{"formula": "LaFeIrO6", "sg": "P312", "xc": "r2SCAN+U", "remark": "has imaginary modes", "most imaginary phonon frequency [cm-1]": -17}
{"formula": "Sr2SnTe2S2", "sg": "P21/m", "xc": "r2SCAN+rVV10", "remark": "has imaginary modes", "most imaginary phonon frequency [cm-1]": -20, "highest phonon frequency [cm-1]": 361, "highest longitudinal phonon frequency at gamma [cm-1]": 360}
{"formula": "CaHfSe3", "sg": "P63/mmc", "xc": "r2SCAN+rVV10", "remark": "has imaginary modes", "most imaginary phonon frequency [cm-1]": -100}
{"formula": "In2CrSbO8", "sg": "Cmmm", "xc": "r2SCAN+U", "remark": "has imaginary modes", "most imaginary phonon frequency [cm-1]": -47, "highest phonon frequency [cm-1]": 804, "highest longitudinal phonon frequency at gamma [cm-1]": 783}
{"formula": "Li5V2N5", "sg": "C2/m", "xc": "r2SCAN meta-GGA", "remark": "has imaginary modes", "most imaginary phonon frequency [cm-1]": -70, "highest phonon frequency [cm-1]": 1004, "highest longitudinal phonon frequency at gamma [cm-1]": 1004}
{"formula": "RbTa(PO4)2", "sg": "C2/m", "xc": "r2SCAN meta-GGA", "remark": "has imaginary modes", "most imaginary phonon frequency [cm-1]": -30, "highest phonon frequency [cm-1]": 1296}
{"formula": "Ruddlesden–Popper Li2La2Ti3O10", "xc": "r2SCAN meta-GGA", "remark": "has imaginary modes", "most imaginary phonon frequency [cm-1]": -191, "highest phonon frequency [cm-1]": 888, "highest longitudinal phonon frequency at gamma [cm-1]": 888}
{"formula": "SiO2", "sg": "C2/m", "xc": "r2SCAN meta-GGA", "remark": "has imaginary modes", "most imaginary phonon frequency [cm-1]": -66, "highest phonon frequency [cm-1]": 1280, "highest longitudinal phonon frequency at gamma [cm-1]": 1280}